Calculated properties

When one impact of a neutral 25 eV Ar atom on Si<sub>0.5</sub>Ge<sub>0.5</sub>(100)-2×1 passivated with one chlorine atom per dimer atom (incident along the normal, on a line that passes 1.58 Å from Cl 1.9 Å above the top and 1.82 Å from Si 2.5 Å below the top, slab at 0 K) is calculated with r2SCAN molecular dynamics (remark: the total energy wasn't well conserved; one trajectory, not a mean), the maximum recoil energy E<sub>r</sub>,max of Si slab atoms is 1.40 eV, the maximum recoil energy E<sub>r</sub>,max of Ge slab atoms is 2.26 eV and the maximum recoil energy E<sub>r</sub>,max of Cl slab atoms is 3.88 eV.